Calculated properties

orthorhombic ruthenium sesquisilicide, applied [001]–[100] shear of +5.4% | GGA-PBEsol | hole effective mass (harmonic mean over directions) 0.280 m0 | E$_{strained}$ − E$_{unstrained}$ 13.09 meV atom⁻¹ | shear stress 5.631 GPa; vs measured: unstrained Ru2Si3 (orthorhombic, Pbcn): hole mass = 7.5 m_e (Hall mobility and Seebeck)
In$_{7}$GaAs$_{6}$Sb$_{2}$ (Pm) | GGA-PBEsol | shortest As–neighbor distance in the first coordination shell 2.469 angstrom | maximum first-shell bond length around arsenic 2.682 angstrom